First-principles data

| crystal | symmetry | case | theory | computed band gap [eV] |
|---|---|---|---|---|
| orthorhombic ZrNbGe2O8 | Immm | at 5 GPa | HSE06 hybrid DFT | 0.00 |
| tetragonal Bi2O2Se | I4/mmm | applied [001]–[110] shear of +4.5% | r2SCAN meta-GGA | 0.88 |